{"compound": "hydroxylated wurtzite ZnO(0001) surface with 5.6 OH per nm² in bridge sites", "system": "surface Zn atom (bonded to 3 O, and to O of the adsorbate; 1.3 Å below the adsorbate-free surface's top heavy atom; one of 2 alike) beside intact adsorbed CO2, 0.92 nm⁻² coverage", "method": "HSE06 ΔSCF on r²SCAN+rVV10 geometries", "remark": "the slab has an unscreened polarization field; the slab's own field lowers the top's lines by roughly 0.2 eV against the substrate's; its calibration, in a metal, may not carry over; a bond of the surface opens", "E_B(Zn 2p3/2) (adsorbate-free surface E_vac = 0, calibrated to one experimental line) [eV]": 1024.23}